Within DD-PBE0 on HSE06 geometries, a Hf atom occupying an Al lattice site in aluminum nitride (charge -1, spin 1, about Cs symmetry, nucleus: Al with 4 N at 1.87 to 1.90 Å, 3.07 Å from the atom with the most spin) (remark: the ground state is unsure) is found to have an e²qQ/h of ²⁷Al of -1.36 MHz and an atomic spin population (Voronoi partitioning) of 0.015 electrons.
The Zn-N pair (Zn_{Al}–N_{O}) in corundum (aluminum oxide) (charge +1, spin 1/2, about C1 symmetry, nucleus: Al with 6 O at 1.83 to 1.99 Å, 2.87 Å from the atom with the most spin) was studied in HSE06 (remark: this charge is never the stable one), where its e²qQ/h of ²⁷Al equals 5.19 MHz, its EFG asymmetry (Vxx − Vyy)/Vzz equals 0.63, its atomic spin population (Voronoi partitioning) equals 0.007 electrons, its spin-up minus spin-down s occupation in the atom's PAW sphere equals 0.002 electrons, its p contribution to the site's PAW-sphere spin magnetisation equals 0.003 electrons and its d-projected spin magnetization within the atom's PAW sphere equals 0.002 electrons.